First-principles data

According to ωB97M-V//ωB97X-D3(BJ), the gas-phase dissociation NbEtF4 → NbEtF3 + F (remark: not checked against measurements) has a bond dissociation energy D_0 of 5.32 eV. According to PBE0-D3(BJ)//ωB97X-D3(BJ), gas-phase WHCl5 fragmenting into WCl5 and atomic hydrogen (remark: not checked against measurements) has a bond dissociation energy D_0 of 1.30 eV. According to ωB97M-V//ωB97X-D3(BJ), the gas-phase dissociation pyridazine → C4H3N2 (SMILES [c]1ccnnc1) + H (remark: not checked against measurements) has a bond dissociation energy D_0 of 4.82 eV. At the B2GP-PLYP-D3(BJ)//ωB97X-D3(BJ) level, gas-phase SOBr2 fragmenting into SBr2 and atomic oxygen (remark: not checked against measurements) shows a bond dissociation energy D_0 of 4.16 eV. At the CCSD(T)//ωB97X-D3(BJ) level, the gas-phase dissociation AlCl(OH)2 → AlCl(OH) + OH (remark: not checked against measurements) shows a bond dissociation energy D_0 of 5.52 eV. According to B2GP-PLYP-D3(BJ)//ωB97X-D3(BJ), the gas-phase dissociation Zn(CH2Ph)Cl → ZnCl + CH2Ph (remark: not checked against measurements; spin-contaminated) has a bond dissociation energy D_0 of 2.75 eV. At the B2GP-PLYP-D3(BJ)//ωB97X-D3(BJ) level, the gas-phase dissociation Si(SiH3)Cl3 → Si(SiH3)Cl2 + Cl (remark: not checked against measurements) shows a bond dissociation energy D_0 of 4.53 eV. According to ωB97M-V//ωB97X-D3(BJ), the gas-phase dissociation AlMe2(NSi2H6) → AlMe(NSi2H6) + CH3 (remark: not checked against measurements) has a bond dissociation energy D_0 of 3.68 eV.